| Crystal | Space group | Case | Theory | Remark | Result |
|---|---|---|---|---|---|
| otherwise H-terminated Si(001)-(2×1) with rebonded SB steps | - | reaction GeH3* + H* → GeH2* + H2(g) (elimination from an adsorbed fragment; the group's H leaves with the other site's H, and its Ge atom bonds to that site) at two neighbouring rebonded atoms at a step's foot (Si-GeH3 and Si-H), in-plane supercell area 4.73 nm² | RPBE//r2SCAN+rVV10 | not checked against measurements | ΔE to the non-interacting products (reaction energy) 0.87 eV; E_rxn, adsorbed final state, no desorption 0.90 eV; energy of desorption of the gaseous product -0.04 eV |
| cubic Ca3Ni4Ga4 | I-43m | geometry optimized at the r²SCAN level | r2SCAN + spin-orbit coupling + Boltzmann transport with a constant mean free path | not checked against measurements | Δρ_⊥/ρ_0 (orbital, averaged over three axes, Bλ = 100 T·nm) 2.7 %; Δρ_⊥/ρ_0 (orbital, averaged over three axes, Bλ = 1000 T·nm) 85 %; orbital contribution to the longitudinal magnetoresistance at Bλ = 100 T nm, averaged over x, y and z 1.3 %; orbital contribution to the longitudinal magnetoresistance at Bλ = 1000 T nm, averaged over x, y and z 21 % |
| a-InGaZnO4 (6.9 OH/nm²) | - | C atom (in C10H14InO4; bonded to 3 H and C; one of 4 alike) of the adsorbed product of the step O-H* + In(acac)3 → O-In(acac)2* + Hacac, areal coverage of 0.86 per square nanometer | PBEsol ΔSCF on r2SCAN+rVV10 geometries | not checked against measurements; one small patch, and a learned potential made the glass; the surface is metastable, as it has a lower form; the product may have lower forms | core-level C 1s binding-energy shift (relative to C bonded to 3 H and C in gaseous In(acac)3) -0.67 eV |
| amorphous SiO2 with a methylated surface, used as a model of SiOCH, having 2.8 Si-CH3 and 1.4 OH per square nanometer | - | tetrakis(dimethylamido)hafnium adsorbed on a full inhibitor layer of (dimethylamino)trimethylsilane (bound by SiMe3(NMe2) + H* → SiC3H9* + C2H7N; 0.7 per nm²), 1.45 nm² surface unit cell, gas-phase pressure of 10 Pa | transition-state theory on rev-vdW-DF2//r2SCAN+rVV10 | not checked against measurements; one patch of a glass that a learned potential made; the slab may have a lower form; with estimated vibrations | log10 of the equilibrium fractional coverage by the intact molecule at 250 °C, ignoring reactions -8.7 |